α-cristobalite SiO2(101) slab with 4.9 Si-bound CH3 per nm² of surface, C atom (in C5H8O2; bonded to 2 C and O) of reacted acetylacetone (enol) (turned into C6H11O2 (with CH3 from the slab, on Si)), at a coverage of 0.61/nm² by HSE06 ΔSCF on r²SCAN+rVV10 geometries (remark: its lab check passed, but had no case like this; other products may be lower) → BE(C 1s) relative to E_vac of the surface prior to adsorption (single-line experimental calibration) 291.14 eV